With r²SCAN, we obtain for an O atom (bonded to 2 Ga and 1 Zn; 3.20 Å from the defect) at interstitial H (charge -1; as a hydroxyl; nearest metals Ga at 2.2 Å, Zn at 2.4 Å, Ga at 2.4 Å, In at 2.9 Å and Ga at 3.0 Å) in amorphous InGaZnO4 (remark: such values missed their lab check; a learned potential made the glass; metals trap two of the electrons, and in HSE06 such forms are almost never as stable as charge +1; includes a lasting rearrangement of the glass; the sign means little, as η is near 1) a quadrupole coupling C_Q of ¹⁷O of -4.08 MHz and a field-gradient asymmetry η of 0.99.